Task: estimate the r²SCAN+rVV10 result for Cs2SbCl6 (space group I41/amd).
Answer: average partial charge on cesium by Bader partitioning 0.88 e, average partial charge on antimony by Bader partitioning 1.96 e and average partial charge on chlorine by Bader partitioning -0.62 e

Q: What does r²SCAN+U give for K2CuF4 (space group I4/mmm)?
A: The average partial charge on potassium by Bader partitioning is 0.89 e, the average partial charge on copper by Bader partitioning is 1.43 e and the average partial charge on fluorine by Bader partitioning is -0.80 e.

Q: What does r²SCAN+U+rVV10 give for CsMo3Br3Cl4 (space group P-31c)?
A: The in-plane (ab) hole effective mass is 23 m_0 and the hole eff. mass (c direction) is 5.6 m_0.

Q: What does HSE give for TlSrScCl6 (space group P-31c)?
A: The calculated E_g^dir is 4.62 eV, the calculated E_g (with SOC) is 4.41 eV and the calculated minimum vertical band gap in the presence of SOC is 4.49 eV.

Task: estimate the HSE result for CsRb4KBi2 (space group P-6m2).
Answer: calculated E_g^dir 0.38 eV and calculated E_g (with SOC) 0.00 eV

Q: What does r²SCAN+U give for Sr2LaMn2O7 (space group I4mm)?
A: The average partial charge on strontium by Bader partitioning is 1.61 e, the average partial charge on lanthanum by Bader partitioning is 2.11 e, the average partial charge on manganese by Bader partitioning is 1.89 e and the average partial charge on oxygen by Bader partitioning is -1.30 e.

Task: estimate the r²SCAN result for Y3MgCu3 (space group Cmcm).
Answer: reflectance at 450 nm 46 %, reflectance at 550 nm 66 %, reflectance at 633 nm 71 % and reflectance at 650 nm 72 %

Q: What does r²SCAN give for anti-B-sesquioxide-type Mg3N2 (space group C2/m)?
A: The hole effective mass at 20° from [10−1] is 0.67 m_0, the hole mass along the b-axis is 1.6 m_0 and the hole effective mass at 8° from [101] is 7.3 m_0.

Q: What does HSE give for Y2MgMnO6 (space group C2/m)?
A: The maximum absolute local magnetic moment on Mn (atomic-sphere integration) is 2.59 μ_B.

Task: estimate the r²SCAN result for NaUVO6 (space group P21/c).
Answer: number of electrons in occupied 2p states per O atom 4.6 and oxygen 2p band centre (filled states only, valence band top at zero) -2.35 eV

Task: estimate the r²SCAN result for Rh(Se2O5)(SeO4) (space group Cc).
Answer: effective density of states in the valence band at 300 K 3.1e+20 cm⁻³, ΔE to next VB (same spin) 0.10 eV and absolute VBM↑–VBM↓ separation 0.12 eV

Task: estimate the r²SCAN result for Hf2ZrMn (space group Cmcm).
Answer: formation enthalpy 0.0 eV per atom